{"compound": "trigonal Cs3Bi2Br9", "space_group": "P-3m1", "system": "+4.5% uniaxial strain along [1-100]", "method": "r2SCAN", "energy relative to the unstrained structure [meV atom⁻¹]": 3.280, "uniaxial stress (tension positive) [GPa]": 0.554}
{"compound": "W3MoO12", "space_group": "P4", "system": "-3% uniaxial strain along [001], other dimensions held", "method": "PBE", "energy relative to the unstrained structure [meV atom⁻¹]": 6.706, "uniaxial stress (tension positive) [GPa]": -5.350}
{"compound": "wurtzite AlAs", "space_group": "P63mc", "system": "-3% biaxial strain in the (10-10) plane", "method": "PBEsol", "energy relative to the unstrained structure [meV atom⁻¹]": 19.18, "⟨σ∥⟩ (tension positive) [GPa]": -4.524}
{"compound": "cubic Cr3Ir", "space_group": "Pm-3n", "system": "+1.6% uniaxial strain along [110], other dimensions held", "method": "PET-OMAD-S (machine-learned potential)", "energy relative to the unstrained structure [meV atom⁻¹]": 3.598, "uniaxial stress (tension positive) [GPa]": 5.869}
{"compound": "B-type Sc2O3", "space_group": "C2/m", "system": "+3% uniaxial strain along [001]", "method": "MACE-MPA-0 (machine-learned potential)", "energy relative to the unstrained structure [meV atom⁻¹]": 8.290, "uniaxial stress (tension positive) [GPa]": 7.503}
{"compound": "Ag11CuSn4", "space_group": "Pmm2", "system": "-2.4% biaxial strain in the (001) plane", "method": "PET-MAD-S 1.6 (machine-learned potential)", "energy relative to the unstrained structure [meV atom⁻¹]": 6.547, "⟨σ∥⟩ (tension positive) [GPa]": -2.432}
{"compound": "CaMgAsI", "space_group": "Pmm2", "system": "+3% biaxial strain in the (001) plane", "method": "PBE+D3(BJ)", "energy relative to the unstrained structure [meV atom⁻¹]": 5.053, "⟨σ∥⟩ (tension positive) [GPa]": 0.708}
{"compound": "tetragonal ordered Hf0.5Zr0.5O2", "space_group": "P-4m2", "system": "-2% biaxial strain in the (001) plane", "method": "PBEsol", "energy relative to the unstrained structure [meV atom⁻¹]": 17.29, "⟨σ∥⟩ (tension positive) [GPa]": -12.61}
{"compound": "Na5Cl4Br", "space_group": "R-3m", "system": "-2.25% biaxial strain in the (0001) plane, other dimensions held", "method": "PBEsol", "energy relative to the unstrained structure [meV atom⁻¹]": 5.745, "⟨σ∥⟩ (tension positive) [GPa]": -1.493}
{"compound": "K2BaSi4", "space_group": "Ima2", "system": "+0.8% uniaxial strain along [010]", "method": "CHGNet 0.3.0 (machine-learned potential)", "energy relative to the unstrained structure [meV atom⁻¹]": 0.060, "uniaxial stress (tension positive) [GPa]": 0.077}
{"compound": "hexagonal ordered Ta0.5Nb0.5C", "space_group": "P-6", "system": "-3% biaxial strain in the (10-10) plane, other dimensions held", "method": "PET-OMAD-S (machine-learned potential)", "energy relative to the unstrained structure [meV atom⁻¹]": 45.26, "⟨σ∥⟩ (tension positive) [GPa]": -21.26}
{"compound": "Ga4TeSe2S", "space_group": "R3m", "system": "-2.25% uniaxial strain along [11-20], other dimensions held", "method": "PET-MAD-S 1.6+D3(BJ) (machine-learned potential)", "energy relative to the unstrained structure [meV atom⁻¹]": 3.820, "uniaxial stress (tension positive) [GPa]": -2.277}
{"compound": "GaAlO3", "space_group": "R-3", "system": "-1.5% biaxial strain in the (0001) plane", "method": "MACE-MPA-0 (machine-learned potential)", "energy relative to the unstrained structure [meV atom⁻¹]": 6.566, "⟨σ∥⟩ (tension positive) [GPa]": -7.648}
{"compound": "Co3NiSi4", "space_group": "R3", "system": "+3% biaxial strain in the (0001) plane", "method": "PET-OMat-S (machine-learned potential)", "energy relative to the unstrained structure [meV atom⁻¹]": 22.26, "⟨σ∥⟩ (tension positive) [GPa]": 10.49}
{"compound": "SnGe3", "space_group": "P3m1", "system": "+2.4% uniaxial strain along [0001], other dimensions held", "method": "GFN1-xTB (tight binding)", "energy relative to the unstrained structure [meV atom⁻¹]": 5.569, "uniaxial stress (tension positive) [GPa]": 2.533}
{"compound": "monoclinic In3Ga2AlSb6", "space_group": "Cm", "system": "+0.75% biaxial strain in the (001) plane", "method": "PBEsol", "energy relative to the unstrained structure [meV atom⁻¹]": 1.003, "⟨σ∥⟩ (tension positive) [GPa]": 0.706}
{"compound": "Mg3Zn2S5", "space_group": "Immm", "system": "-3% uniaxial strain along [010]", "method": "PET-OMat-S (machine-learned potential)", "energy relative to the unstrained structure [meV atom⁻¹]": 5.799, "uniaxial stress (tension positive) [GPa]": -3.773}
{"compound": "monoclinic ZrSnS2Se2", "space_group": "Cm", "system": "+2.4% biaxial strain in the (100) plane, other dimensions held", "method": "r2SCAN+D3(BJ)", "energy relative to the unstrained structure [meV atom⁻¹]": 11.56, "⟨σ∥⟩ (tension positive) [GPa]": 3.027}
{"compound": "monoclinic Mn2AlSb", "space_group": "P2_1", "system": "-0.8% biaxial strain in the (100) plane", "method": "PET-OMat-S (machine-learned potential)", "energy relative to the unstrained structure [meV atom⁻¹]": 1.180, "⟨σ∥⟩ (tension positive) [GPa]": -1.555}
{"compound": "Ga3AlP2As2", "space_group": "Cm", "system": "+1.5% uniaxial strain along [001]", "method": "PBE", "energy relative to the unstrained structure [meV atom⁻¹]": 1.785, "uniaxial stress (tension positive) [GPa]": 1.718}
{"compound": "SiO2", "space_group": "Fddd", "system": "+3.6% uniaxial strain along [001]", "method": "non-SCC DFTB (tight binding)", "energy relative to the unstrained structure [meV atom⁻¹]": 5.348, "uniaxial stress (tension positive) [GPa]": 3.831}
{"compound": "orthorhombic GeSiCSn", "space_group": "Pmn2_1", "system": "-1% uniaxial strain along [001]", "method": "PBEsol", "energy relative to the unstrained structure [meV atom⁻¹]": 0.733, "uniaxial stress (tension positive) [GPa]": -1.203}
{"compound": "trigonal ordered Ta0.5Nb0.5N", "space_group": "P321", "system": "+1.5% uniaxial strain along [1-100], other dimensions held", "method": "SevenNet-l3i5 (machine-learned potential)", "energy relative to the unstrained structure [meV atom⁻¹]": 3.181, "uniaxial stress (tension positive) [GPa]": 5.814}
{"compound": "tetragonal ordered In0.625Ga0.375N", "space_group": "P-4", "system": "+1% biaxial strain in the (001) plane, other dimensions held", "method": "PBE", "energy relative to the unstrained structure [meV atom⁻¹]": 2.444, "⟨σ∥⟩ (tension positive) [GPa]": 2.829}